First-principles data

- methyl-terminated amorphous SiO₂ with residual OH (2.8 Si-CH₃ and 1.4 OH per nm²), a model of SiOCH, tricarbonyl(2,3-dimethylbutadiene)ruthenium adsorbed on a full inhibitor layer of bis(dimethylamino)dimethylsilane (bound by SiMe2(NMe2)2 + H* → SiC4H12N* + C2H7N; 0.7 per nm²), 1.45 nm² cell: r2SCAN+rVV10 (remark: not checked against measurements; one patch of a glass that a learned potential made; the slab may have a lower form) adsorption energy for molecular (undissociated) adsorption, negative if favorable -0.61 eV